{"compound": "Ag1 Ge1 P3 Si1", "space_group": "Cm", "system": "(010) face, 3.8 Å film", "method": "hybrid DFT (HSE06)", "E_vac − E_VBM [eV]": 5.71}
{"compound": "Cd1 Pb3 Se1 Te3", "space_group": "Cm", "system": "(010) face, 8.8 Å film", "method": "HISS", "remark": "doubtful: it includes the strain energy of another functional's geometry", "specific surface energy [J/m²]": 0.27}
{"compound": "Ge3 Mg1 Sr1", "space_group": "Cmcm", "system": "(001) face, 6.1 Å film", "method": "DFT (LDA)", "remark": "doubtful", "density of states within about 0.2 eV of the Fermi energy [states/eV per atom]": 0.448}
{"compound": "D019 Fe₃Ga", "space_group": "P6₃/mmc", "system": "substitutional Hg on the Ga site, 1 in 6", "method": "DFT (r2SCAN)", "density of states within about 0.4 eV of the Fermi energy [states/eV per atom]": 0.635, "spin polarisation near the Fermi level [%]": -46.60, "total magnetic moment per cell [μB]": 46, "highest spin magnetic moment among all atomic sites [μB]": 2.733}
{"compound": "N3 Y4", "space_group": "I4/mmm", "method": "DFT (r2SCAN)", "density of states within about 0.2 eV of the Fermi energy [states/eV per atom]": 0.306}
{"compound": "Ge1 H2 K3 N1 O3", "space_group": "P1̄", "system": "substitutional In on the Ge site, 1 in 4", "method": "mBEEF", "calculated width of the largest electronic gap close to EF [eV]": 2.767, "calculated gap between the highest occupied and lowest unoccupied levels [eV]": 0.788}
{"compound": "AuCu8", "space_group": "I4/mmm", "system": "(101) surface, 9.9 Å film", "method": "MS-B86bl", "work function φ [eV]": 4.32}
{"compound": "Al5 Co2 Ir2 Ni1", "space_group": "P2/m", "system": "(110) face, 5.3 Å film", "method": "BEEF-vdW", "remark": "doubtful: it includes the strain energy of another functional's geometry", "specific surface energy [J/m²]": 2.53}